DFT results

polar orthorhombic (Pca21) Hf0.5Zr0.5O2 ((101)-oriented film at +3% epitaxial strain, biaxial, one Hf16Zr16O64 special quasirandom structure, uniform switching in which polar layers become spacers and vice versa) was studied in HSE06 on r2SCAN+rVV10 geometries (remark: the band's highest image may be no saddle; another path to the same state is lower), where its calculated VBM–CBM gap (at the transition state) equals 6.22 eV. a C dangling bond (backed by three Si) near the interface of SiO2 on the polar faces of 4H-SiC (0.8 Å into the 4H-SiC from interface 2, the C face, (000-1), of 4H-SiC against SiO2, total charge 0, reaction: C• + H2S → C-SH + H) was studied in r²SCAN (remark: one path at one site in one model; the bonds that change differ from those named; the end is hardly a minimum; only H's modes are counted; not checked against measurements), where its ZPE correction to the forward barrier (H) equals -0.214 eV, its change in forward barrier height due to zero-point energy, deuterated equals -0.151 eV, its ΔZPE‡_rev (H) equals -0.008 eV, its zero-point energy correction to the reverse barrier for deuterium equals -0.005 eV, its zero-point vibrational energy (ZPVE) correction to the energy of reaction, with H equals -0.206 eV and its ZPE correction to the reaction energy (D) equals -0.146 eV. the reaction Co(CO)4* → Co(CO)3* + CO* on the Al/Co termination of CoAl(110) precovered by H at 4.4 per nm² (simulation cell of 0.91 nm² in the surface plane) was studied in harmonic transition-state theory on RPBE//rev-vdW-DF2 (remark: may be too fast, as any rise to the separated fragments isn't counted), where its log10 of the reactive sticking probability at 300 °C, assuming no blocking by the layer equals 0.0. The band of the antisymmetric deformation of GeH3 bonded to Si (2 modes per cell) at the reacting site after the step GeH4(g) → GeH3* + H* (at an adatom and the nearest rest atom (bare Si and bare Si)) on clean Si(111)-2×2 with adatoms (lateral cell size 1.5 nm²) was studied in rev-vdW-DF2 (remark: not checked against measurements; the product may have lower forms), where its out-of-plane IR intensity per cell equals 0.0 km/mol. an adlayer of atomic C on Al-terminated D023-ZrAl3(110) (1.47 nm² cell) was studied in r2SCAN+rVV10//rev-vdW-DF2 (remark: not checked against measurements), where its average formation energy per adsorbate at a coverage of 0.7 nm⁻², relative to gas-phase CH4 and H2 equals 2.17 eV. Within harmonic transition-state theory on r2SCAN+rVV10//rev-vdW-DF2, the reaction Co(CO)3(NO)* → Co(CO)3* + NO* on Si-terminated CoSi2(111) precovered with 5.4 N per nm² (1.12 nm² cell) (remark: the same calculation in rev-vdW-DF2 missed its lab check on clean surfaces' barriers; the surface itself rearranges; the layer rearranges into a higher form than its reference, and a lower one may exist; the layer has a lower arrangement that the search missed; the barrier may be too high, as the path starts above the reactants' lowest state; the saddle has no imaginary mode on a rigid slab; may include a further rebuilding of the surface; the layer is metastable) is found to have a lg(k_fwd/s⁻¹) at 200 °C of 6.0, a lg(k_fwd/s⁻¹) at 300 °C of 7.0 and a lg(k_fwd/s⁻¹) at 400 °C of 7.8. Within HSE, a carbon monovacancy complexed with substitutional boron on the carbon site in 3C-carborundum (3C polytype, charge 0, spin 1/2, about Cs symmetry, nucleus: Si with 3 C at 1.87 to 1.92 Å, with the most spin) is found to have a ∫(ρ↑ − ρ↓) dV over the atom's Voronoi cell of 0.180 electrons, a PAW-sphere s spin population of the atom of 0.018 electrons, a PAW-sphere p spin population of the atom of 0.059 electrons and an integrated d spin density inside the atomic PAW sphere of 0.007 electrons. Within PBE0-D3(BJ) on r2SCAN+rVV10 geometries, the reaction Si-O + H2S → Si-SH + H-O of one molecule with one Si-O bond in borophosphosilicate glass (BPSG) with 3 B and 2 P atoms per 14 Si atoms (Si28B6P4O75 cell) (at one 1.66 Å bond selected for a low transition-state energy, attacked Si coordinated by 4 O, leaving O by 1 P and 1 Si, Si–O–P angle 123°) (remark: the same calculation in r2SCAN+rVV10 missed its lab check on reaction energies; the glass is a bond-switching model; other bonds change too; includes a lasting rearrangement of the glass) is found to have an overall reaction energy from the free gas molecule and guest-free glass to the product (negative if downhill) of 0.03 eV. Within RPBE at r2SCAN's lattice, substitutional titanium on the hafnium site complexed with substitutional silicon on the hafnium site in monoclinic hafnium dioxide (charge -1, C1 symmetry, local vibrational mode: the highest of 3, mainly a stretch of O-Si) (remark: its lab check passed, but had no case like this) is found to have a harmonic frequency of 841 cm-1. the reaction HCOOH* → HCOO* + H* on Ru(10-15) precovered with 0.6 cymene per nm² (1.69 nm² cell, cymene: p-cymene) was studied in r2SCAN+rVV10//rev-vdW-DF2 (remark: the same calculation in rev-vdW-DF2 missed its lab check on clean surfaces' barriers; the search may have missed a lower arrangement of the layer; the clean surface's value is doubtful; the clean surface's cell may differ in width), where its change in apparent activation energy relative to the clean surface, both measured from the gas phase equals -0.07 eV. Substitutional silver on the zirconium site in monoclinic zirconium oxide (P21/c, no. 14) (total magnetic moment 1 μB for q = +2 and 0 μB for q = +1, metastable configuration at q = +1) was studied in DD-r2SCAN (remark: the same atoms are lower as another defect; from an extrapolated curve; such values missed their lab check), where its lattice relaxation energy in charge state +2, starting from the relaxed structure of charge state +1 equals 1.11 eV and its Huang–Rhys factor on the q = +2 potential energy surface, starting from the q = +1 structure equals 27. Within optB88-vdW//rev-vdW-DF2, the reaction Ti(N(CH3)2)2Cl2(g) + 8 SiH2I2(g) → TiSi2(s) + 4 SiI4(g) + 2 CH3NCH2(g) + 2 SiH3Cl(g) + 6 H2(g) (remark: this method missed its lab check, putting depositions too far uphill) is found to have an electronic energy of reaction of 3.07 eV, a ΔG at 200 °C with each gas at 1 bar of 0.39 eV, a ΔG at 300 °C with each gas at 1 bar of -0.07 eV and a ΔG at 400 °C with each gas at 1 bar of -0.54 eV. Substitutional lead on the indium site in zinc-blende indium(III) arsenide ([defect] = 1×10²⁰ cm⁻³, q = +1, ignoring scattering from mobile carriers) was studied in PBEsol (partly with r2SCAN force constants) + T-matrix and Boltzmann transport (remark: the same calculation in r2SCAN missed its lab check on dopants that give free carriers; the host's gap nearly or wholly closes in this functional), where its mean phonon-defect scattering rate at 0.5 THz (mass perturbation only) equals 0.059 ns⁻¹, its mean phonon-defect scattering rate at 1 THz (mass perturbation only) equals 4.2 ns⁻¹, its mean phonon-defect scattering rate at 1.5 THz (mass perturbation only) equals 16 ns⁻¹ and its mean phonon-defect scattering rate at 2 THz (mass perturbation only) equals 11 ns⁻¹. Within r²SCAN, sulfur substituting for cobalt at the coincidence interface between Si-terminated CoSi2(111) and Ta-terminated WC-type TaN(0001) (solute on an Co site 1.5 Å from the interface, one per 0.86 nm², 7:12 cell match, 10.9° rotation, TaN strain -2.2% and -2.2%) (remark: not checked against measurements; an idealized interface, with no sites tried inside the TaN) is found to have an E_seg relative to a substitutional site in bulk CoSi2 (negative if bound) of 0.93 eV. Within HSE06 ΔSCF on r2SCAN geometries, substitutional nitrogen on the arsenic site complexed with a gallium-on-arsenic antisite defect in ZB gallium(III) arsenide (charge -2, atom: As with 4 Ga at 2.42 to 2.57 Å, 3.9 Å from the defect) (remark: such values missed their lab check; one k-point can split like atoms by about 0.3 eV) is found to have a ΔBE(As 3d) vs. defect-free bulk of -0.63 eV. Within r²SCAN, near-interface H interstitial in Si3N4/Si(111) (interface 1, depth 0.6 Å (a-Si3N4), coordinated by 1 N at charge +1 and by 1 Si at charge -1, E_F = Si VBM, H2 reference molecules) (remark: one site in one model; not checked against measurements) is found to have a formation energy for a defect charge of -1 of 1.37 eV. A Ga atom (bonded to 4 O; to 5 O without the defect; 3.83 Å from the defect) at interstitial H (charge -1; as a hydroxyl; nearest metals Ga at 2.3 Å, Ga at 2.5 Å, Ga at 2.6 Å, Ga at 2.7 Å and Ga at 2.7 Å) in amorphous In-Ga-O with In:Ga = 1:5 was studied in r²SCAN (remark: such values missed their lab check; a learned potential made the glass; metals trap two of the electrons, and in HSE06 such forms are almost never as stable as charge +1; includes a lasting rearrangement of the glass), where its C_Q (e²qQ/h) of ⁷¹Ga equals -23.2 MHz and its EFG tensor asymmetry equals 0.86. Substitutional potassium on the gallium site in wurtzite gallium(III) nitride (q = 0, S = 1, approx. Cs point group) was studied in PBEsol on HSE06 geometries, where its net unpaired spin on all gallium atoms combined equals 0.00 electrons, its net unpaired spin on all potassium atoms combined equals 0.08 electrons and its net unpaired spin on all nitrogen atoms combined equals 1.92 electrons. Experimentally, NiAl3 (Pnma) has a = 6.61 Å (ε, oP16, on the paper's own axes). nickel trialuminide (NiAl3) (Pnma, no. 62) (Fe3C-type structure, lattice parameters c < a < b) was studied in RPBE, where its unit cell dimension a equals 6.663 angstrom, its b lattice parameter equals 7.445 angstrom and its lattice parameter c equals 4.846 angstrom. An O atom (bonded to 1 In and 3 Zn; to 1 In and 2 Zn without the defect; 3.65 Å from the defect) at interstitial H (charge -1; as a hydroxyl; nearest metals Zn at 2.5 Å, In at 2.5 Å, Zn at 2.5 Å, Zn at 2.6 Å and In at 2.7 Å) in a-In–Ga–Zn–O with cation ratio In:Ga:Zn = 2:1:3 was studied in HSE06 on r2SCAN geometries (remark: such values missed their lab check; a learned potential made the glass; it may ionize in a larger cell; metals trap two of the electrons, and in HSE06 such forms are almost never as stable as charge +1), where its ¹⁷O quadrupolar coupling constant C_Q equals -3.34 MHz. Within harmonic transition-state theory on rev-vdW-DF2, the reaction cyclo[CH(O)CHCHCHCH]* → cyclo[CCHCH(O)CHCH]* + H* on Ir(100) (remark: this method missed its lab check on barriers) is found to have a lg(k_fwd/s⁻¹) at 200 °C of 5.6, a lg(k_fwd/s⁻¹) at 300 °C of 7.0, a lg(k_fwd/s⁻¹) at 400 °C of 7.9 and a common logarithm of the rate constant of the back reaction in s⁻¹ per site, at 300 °C and unit coverages of 8.0. Within rev-vdW-DF2, the decomposition of surface-bound CH3OH to surface-bound CH2OH and H on Mo(110) with 3.6 coadsorbed PF3 per nm² (simulation cell of 1.12 nm² in the surface plane) (remark: not checked against measurements) is found to have an energy change of the surface reaction, each species adsorbed on its own of -0.43 eV. a silicon vacancy close to the Si(001)/Si2N2O interface (in the silicon, 3.5 Å away from interface 1) was studied in TASK (remark: one site in one model; a nearby site is lower; a lower state of another sort isn't counted; a broken-symmetry spin state; the same calculation in HSE06 missed its lab check), where its energy of the 0/-1 charge transition level above the valence-band maximum of silicon equals 0.50 eV and its energy of the -1/-2 charge transition level above the valence-band maximum of silicon equals 0.91 eV. Within PBE0-D3(BJ)/SMD//B3LYP-D4, W-O bond breaking by HF2⁻(aq) in WO3 modeled as a WO2(OH)-OWO2OH cluster (pathway with the entering group first bound to the metal, at 1 M etchant with 2 more explicit waters) (remark: this method missed its lab check; rough, as its top isn't a saddle; the metal has fewer neighbors than in many solids, so may react far more easily than its film; the metal may hold too few waters; ωB97M-V's barriers on metals are below measured ones; forms with a further bridge, which can be much lower, were left out) is found to have a ΔG‡(25 °C, largest rise from reactants or any earlier minimum) of 34.4 kJ/mol and a base-10 logarithm of the per-bond Eyring rate in s⁻¹ at 25 °C and an etchant concentration of 1 mol L⁻¹ of 6.8.